{"compound": "monoclinic Na₃BS₃", "space_group": "C2/c", "system": "+3% [001]/[010] shear strain", "method": "PBEsol", "static relative permittivity": 13.8}
{"compound": "B1 CdS", "expt.": "CdS (P63mc): static permittivity 10", "method": "PBE", "static relative permittivity": 38.0}
{"compound": "ZrSiO4", "space_group": "P4/nbm", "expt.": "ZrSiO4 (phase not stated): static permittivity 12.6 (at 1 MHz)", "method": "PBEsol", "static relative permittivity": 17.0}
{"compound": "Ba2YNbO6", "space_group": "Fm-3m", "expt.": "static permittivity 29 (ceramic, 300 K, at 4.9 GHz)", "method": "r2SCAN", "static relative permittivity": 54.3}
{"compound": "tetragonal SrLaGaO₄", "space_group": "I4mm", "system": "+1% [110] uniaxial strain", "expt.": "unstrained SrLaGaO4 (tetragonal, I4/mmm): static permittivity 22 (approximate)", "method": "PBEsol", "static relative permittivity": 33.1}
{"compound": "wurtzite BeTe", "space_group": "P63mc", "system": "+1.5% uniaxial strain along [11-20]", "method": "PBEsol", "static relative permittivity": 8.4}
{"compound": "GaAl2N3", "space_group": "Immm", "system": "-2% biaxial strain in the (001) plane", "method": "PBE", "static relative permittivity": 24.7}
{"compound": "orthorhombic tridymite (SiO₂)", "space_group": "C222₁", "expt.": "SiO2 (phase not stated): static permittivity 3.9", "method": "PBEsol", "static relative permittivity": 4.0}
{"compound": "zinc-blende GeC", "method": "PBEsol", "static relative permittivity": 11.0}
{"compound": "rhombohedral ordered YSc₀.₅In₀.₅N₂", "space_group": "R3m", "method": "PBEsol", "static relative permittivity": 53.0}
{"compound": "cubic ordered Al₀.₂₅In₀.₇₅P", "space_group": "P4̄3m", "system": "uniaxial ε_[110] = +2%, ε⊥ = 0", "method": "PBEsol", "remark": "doubtful", "static relative permittivity": 13.4}
{"compound": "trigonal WSSe", "space_group": "P3̄m1", "system": "+0.75% [112̄0] uniaxial strain", "method": "PBE+D3(BJ)", "static relative permittivity": 12.6}
{"compound": "Zn2SeS", "space_group": "P3m1", "system": "+2% uniaxial strain along [11-20]", "method": "PBEsol", "static relative permittivity": 9.6}
{"compound": "cubic VFeSb", "method": "PBEsol", "remark": "doubtful", "static relative permittivity": 57.5}
{"compound": "tetragonal LuSi₂NbO₈", "space_group": "I4̄m2", "method": "PBEsol", "static relative permittivity": 13.7}
{"compound": "Na2PdC2", "space_group": "P-3m1", "method": "PBEsol", "remark": "doubtful", "static relative permittivity": 12.5}
{"compound": "half-Heusler HfNiSi", "system": "ε_biax = +3% in the (001) plane, all other strains zero", "method": "PBEsol", "remark": "doubtful", "static relative permittivity": 25.4}
{"compound": "LiCuS", "space_group": "P63/mmc", "system": "+1% biaxial strain in the (0001) plane", "method": "PBE", "remark": "doubtful", "static relative permittivity": 44.6}
{"compound": "rhombohedral Tl₃SbS₃", "space_group": "R3m", "system": "+1.5% [112̄0] uniaxial strain", "method": "r2SCAN", "static relative permittivity": 20.5}
{"compound": "hexagonal NaSnP", "space_group": "P6₃mc", "system": "+1% equibiaxial strain in (101̄0)", "method": "PBE", "remark": "doubtful", "static relative permittivity": 16.5}
{"compound": "Cs4I3Br", "space_group": "Im-3m", "system": "at 3 GPa", "method": "PBE", "static relative permittivity": 6.7}
{"compound": "tetragonal ordered Sc₀.₂₅Ga₀.₅Al₀.₂₅N", "space_group": "P4̄2m", "system": "at 4 gigapascals", "method": "PBEsol", "static relative permittivity": 10.6}
{"compound": "orthorhombic ordered In₀.₂₅Sc₀.₇₅N", "space_group": "Pmm2", "method": "r²SCAN+D3(BJ)-ATM", "static relative permittivity": 21.9}
{"compound": "hexagonal MgTe", "space_group": "P6₃mc", "system": "+3% [112̄0] uniaxial strain", "expt.": "unstrained MgTe (β, wurtzite, P63mc): static permittivity 6.1", "method": "PBEsol", "static relative permittivity": 8.0}
{"compound": "rock-salt CsCl", "expt.": "CsCl (Pm-3m): static permittivity 6.95", "method": "PBEsol", "static relative permittivity": 6.0}
{"compound": "trigonal LaLuO₃", "space_group": "P3m1", "expt.": "LaLuO3 (perovskite, Pnma): static permittivity 22 (single crystal)", "method": "PBEsol", "static relative permittivity": 21.1}
{"compound": "orthorhombic CsAuTe", "space_group": "Pmma", "system": "-2.4% equibiaxial strain in (001)", "method": "PBEsol", "remark": "doubtful", "static relative permittivity": 10.3}
{"compound": "β-GaN", "system": "+2% equibiaxial strain in (001)", "expt.": "unstrained GaN (zincblende, F-43m): static permittivity 9.4 (300 K)", "method": "PBEsol", "static relative permittivity": 10.9}
{"compound": "orthorhombic ordered Ge₀.₇₅Si₀.₂₅O₂", "space_group": "Cmmm", "system": "+1% equibiaxial strain in (100)", "method": "PBE", "static relative permittivity": 15.5}
{"compound": "tetragonal ordered ZnSe₀.₅Te₀.₅", "space_group": "P4̄m2", "method": "PBEsol", "remark": "doubtful", "static relative permittivity": 11.5}
{"compound": "Mg3HgO4", "space_group": "Cmmm", "system": "-2.25% biaxial strain in the (100) plane", "method": "PBE", "remark": "doubtful", "static relative permittivity": 22.4}
{"compound": "cubic perovskite CsHgF₃", "space_group": "Pm3̄m", "system": "ε_biax = +2.4% in the (001) plane, all other strains zero", "method": "PBEsol", "static relative permittivity": 18.5}